First-principles data

We ran r²SCAN on a (111)-oriented AlGa2Ta surface (P4/mmm) and found that its E_surf is 0.37 J m-2.

When a (110)-oriented Cl4Ga2Zn surface (P2_1/c) is calculated with r2SCAN+rVV10, the E_surf is 0.15 J m-2.